DFT results

1. Mg₅Ru₄In (space group No. 123): PET-OMat-S (machine-learned potential) VRH shear modulus G 34.70 GPa, Hill-averaged Young's modulus 89.57 GPa, C11 105.4 GPa, C12 81.25 GPa, C13 57.02 GPa, C33 72.38 GPa
2. EuPd₂Si₂ (space group No. 129): MACE-MPA-0 (machine-learned potential) VRH shear modulus G 32.53 GPa, Hill-averaged Young's modulus 87.98 GPa, C11 155.8 GPa, C12 58.30 GPa, C13 83.93 GPa, C33 129.7 GPa
3. Mg₄AgAl₃ (space group No. 123): PET-MAD-S 1.6 (machine-learned potential) VRH shear modulus G 32.84 GPa, Hill-averaged Young's modulus 82.56 GPa, C11 106.3 GPa, C12 22.01 GPa, C13 41.35 GPa, C33 87.41 GPa
4. LiBa₄Nb₃O₁₂ (space group No. 229): SevenNet-0 (machine-learned potential) VRH shear modulus G 71.65 GPa, Hill-averaged Young's modulus 179.7 GPa, C11 211.1 GPa, C12 76.90 GPa, C44 74.85 GPa, Poisson's ratio νH in the Hill approximation 0.254
5. In₇As₃Sb₄ (space group No. 146): PET-MAD-S 1.6 (machine-learned potential) VRH shear modulus G 21.77 GPa, Hill-averaged Young's modulus 56.76 GPa, C11 82.24 GPa, C12 33.51 GPa, C13 28.50 GPa, C33 88.16 GPa
6. Fe₂Pt₃Pd₇ (space group No. 12): EAM (force field) VRH shear modulus G 66.24 GPa, Hill-averaged Young's modulus 181.7 GPa, Poisson's ratio νH in the Hill approximation 0.371, longitudinal wave speed cL in a polycrystal 4.783 km s⁻¹, shear sound speed (polycrystalline) 2.163 km s⁻¹, Debye temperature from elastic constants 300.6 K
7. InAl₃P₃As (space group No. 156), at the lattice parameters of GaAl₃P₃As: DFT-PBEsol VRH shear modulus G 37.40 GPa, Hill-averaged Young's modulus 99.56 GPa, C11 153.2 GPa, C12 77.02 GPa, C13 61.12 GPa
8. CoPtFe6 (space group P-6m2): EAM (force field) (remark: not the ground state) VRH shear modulus G 28.95 GPa, Hill-averaged Young's modulus 81.52 GPa, C11 180.1 GPa, C12 160.1 GPa, C13 91.95 GPa, C33 283.2 GPa
9. Hg3MgSTe3 (space group R3m): DFT-r2SCAN VRH shear modulus G 12.62 GPa, Hill-averaged Young's modulus 34.40 GPa, C11 63.90 GPa, C12 33.59 GPa, C13 28.46 GPa, C33 68.02 GPa
10. YAuOS (space group No. 67): SevenNet-0 (machine-learned potential) VRH shear modulus G 29.61 GPa, Hill-averaged Young's modulus 79.78 GPa, Poisson's ratio νH in the Hill approximation 0.347, longitudinal wave speed cL in a polycrystal 4.033 km s⁻¹, shear sound speed (polycrystalline) 1.951 km s⁻¹, Debye temperature from elastic constants 249.9 K
11. YbPd5Al2 (space group I4/mmm): DFT-PBEsol VRH shear modulus G 59.48 GPa, Hill-averaged Young's modulus 156.9 GPa, C11 212.0 GPa, C12 104.6 GPa, C13 119.1 GPa, C33 193.9 GPa
12. MgZnInAl₂ (space group No. 107): PET-OMAD-S (machine-learned potential) VRH shear modulus G 27.52 GPa, Hill-averaged Young's modulus 71.23 GPa, C11 96.87 GPa, C12 31.15 GPa, C13 36.40 GPa, C33 121.6 GPa
13. MgTaPd2 (space group Cmmm): PET-MAD-S 1.6 (machine-learned potential) VRH shear modulus G 47.91 GPa, Hill-averaged Young's modulus 128.3 GPa, Poisson's ratio νH in the Hill approximation 0.339, longitudinal wave speed cL in a polycrystal 4.249 km s⁻¹, shear sound speed (polycrystalline) 2.098 km s⁻¹, Debye temperature from elastic constants 278.6 K
14. Fe₃Co₄Pd (space group No. 6): EAM (force field) VRH shear modulus G 64.24 GPa, Hill-averaged Young's modulus 173.2 GPa, Poisson's ratio νH in the Hill approximation 0.348, longitudinal wave speed cL in a polycrystal 5.524 km s⁻¹, shear sound speed (polycrystalline) 2.665 km s⁻¹, Debye temperature from elastic constants 392.9 K
15. Hg₂Mn₃Se₄Te (space group No. 44): MACE-MPA-0 (machine-learned potential) VRH shear modulus G 13.33 GPa, Hill-averaged Young's modulus 36.00 GPa, Poisson's ratio νH in the Hill approximation 0.350, longitudinal wave speed cL in a polycrystal 3.186 km s⁻¹, shear sound speed (polycrystalline) 1.530 km s⁻¹, Debye temperature from elastic constants 165.9 K
16. ZrTaSi3C5 (space group Cm): SevenNet-l3i5 (machine-learned potential) VRH shear modulus G 46.54 GPa, Hill-averaged Young's modulus 127.2 GPa, Poisson's ratio νH in the Hill approximation 0.367, longitudinal wave speed cL in a polycrystal 6.261 km s⁻¹, shear sound speed (polycrystalline) 2.873 km s⁻¹, Debye temperature from elastic constants 417.9 K
17. Mg2Ga2O5 (space group P63/mmc): DFT-PBEsol VRH shear modulus G 45.50 GPa, Hill-averaged Young's modulus 124.7 GPa, C11 228.5 GPa, C12 163.8 GPa, C13 100.4 GPa
18. NbNi5 (space group F-43m): MACE-MPA-0 (machine-learned potential) VRH shear modulus G 105.6 GPa, Hill-averaged Young's modulus 275.3 GPa, C11 360.7 GPa, C12 170.3 GPa, C44 113.1 GPa, Poisson's ratio νH in the Hill approximation 0.304
19. InAl₂C (space group No. 166): MACE-MPA-0 (machine-learned potential) VRH shear modulus G 24.36 GPa, Hill-averaged Young's modulus 66.21 GPa, C11 162.8 GPa, C12 45.37 GPa, C13 19.42 GPa, C33 211.3 GPa
20. InGa₂Al₃P₆ (space group No. 146), at the lattice parameters of InGa₂Al₃As₆: DFT-PBEsol VRH shear modulus G 41.11 GPa, Hill-averaged Young's modulus 95.86 GPa, C11 107.9 GPa, C12 23.26 GPa, C13 12.36 GPa
21. Zr₃CrAl₂C₂ (space group No. 156): PET-OMat-S (machine-learned potential) VRH shear modulus G 84.19 GPa, Hill-averaged Young's modulus 205.8 GPa, C11 229.8 GPa, C12 70.42 GPa, C13 71.27 GPa, C33 227.1 GPa
22. Ba₂OTe (space group No. 129): DFT-PBEsol VRH shear modulus G 16.76 GPa, Hill-averaged Young's modulus 44.03 GPa, C11 63.42 GPa, C12 46.98 GPa, C13 14.98 GPa
23. In₂Al₂P₃Sb (space group No. 160): MACE-MPA-0 (machine-learned potential) VRH shear modulus G 26.43 GPa, Hill-averaged Young's modulus 70.45 GPa, C11 110.4 GPa, C12 52.09 GPa, C13 46.74 GPa, C33 119.3 GPa
24. MnCo₄Fe₄ (space group No. 139): MEAM (force field) VRH shear modulus G 56.71 GPa, Hill-averaged Young's modulus 154.2 GPa, C11 289.1 GPa, C12 93.60 GPa, C13 160.3 GPa, C33 248.2 GPa